Simulation summary

monoclinic hafnium(IV) oxide (P2_1/c), Ba(Hf)-F(O) associate; r2SCAN; metastable acceptor level (0/1-) above Ev 0.70 eV; metastable triple acceptor level (2-/3-) above Ev 4.69 eV